Computed values

Q: What does BEEF-vdW on rescaled rev-vdW-DF2 geometries give for N absorbed interstitially just under the Si-terminated ZrSi2(021) surface (axes c < a < b, the most weakly bound atom of an adsorbed layer of 4.9 N atoms/nm² (3 per cell), with the others left on the surface, most stable site 2.58 to 5.16 Å deep) (remark: the same calculation in rev-vdW-DF2 missed its lab check on pure metals)?
A: The energy relative to adsorbed N is 2.08 eV.

Q: What does BEEF-vdW on rescaled rev-vdW-DF2 geometries give for subsurface interstitial N under the W(110) surface (the most weakly bound atom of an adsorbed layer of 10.5 N atoms/nm² (6 per cell), with the others left on the surface, most stable site up to 2.15 Å deep) (remark: the same calculation in rev-vdW-DF2 missed its lab check on pure metals)?
A: The energy relative to adsorbed N is 0.76 eV.

Q: What does r²SCAN+rVV10 on rescaled rev-vdW-DF2 geometries give for N absorbed interstitially just under the Al-terminated Al3Ti(110) surface (the most weakly bound atom of an adsorbed layer of 5.7 N atoms/nm² (4 per cell), with the others left on the surface, most stable site up to 2.15 Å deep) (remark: the same calculation in rev-vdW-DF2 missed its lab check on pure metals)?
A: The energy relative to adsorbed N is 0.13 eV.

Task: estimate the RPBE on rescaled rev-vdW-DF2 geometries result for atomic nitrogen occupying a subsurface interstice of nickel/silicon-terminated NiSi(010) (axes b < a < c, the most weakly bound atom of an adsorbed layer of 10.4 N atoms/nm² (6 per cell), with the others left on the surface, most stable site up to 2.15 Å deep) (remark: the same calculation in rev-vdW-DF2 missed its lab check on pure metals; a host atom moved far off its site; metastable, as a structure with a displaced host atom lies lower).
Answer: energy relative to adsorbed N 0.97 eV

Q: What does RPBE on rescaled rev-vdW-DF2 geometries give for subsurface N_i in Cu(111) (the most weakly bound atom of an adsorbed layer of 5.9 N atoms/nm² (3 per cell), with the others left on the surface, most stable site 2.15 to 4.3 Å deep) (remark: the same calculation in rev-vdW-DF2 missed its lab check on pure metals; this atom moved to a lower site on the surface, so it may no longer be the most weakly bound; a whole plane shifted sideways, so it may depend on the slab's size; reference state: metastable, as a structure with two adatoms bonded lies lower)?
A: The energy relative to adsorbed N is 0.64 eV.

Q: What does BEEF-vdW on rescaled rev-vdW-DF2 geometries give for interstitial N beneath the Si-terminated C49-TiSi2(021) surface (axes a < c < b, the most weakly bound atom of an adsorbed layer of 4.9 N atoms/nm² (4 per cell), with the others left on the surface, most stable site up to 2.37 Å deep) (remark: the same calculation in rev-vdW-DF2 missed its lab check on pure metals; the real surface would probably be partly covered by its own adatoms)?
A: The energy relative to adsorbed N is 0.79 eV.